[GFN1-xTB (tight binding)] fcc iridium (Fm-3m): bulk modulus = 212 GPa [experimental value: bulk modulus 355 GPa (fcc)]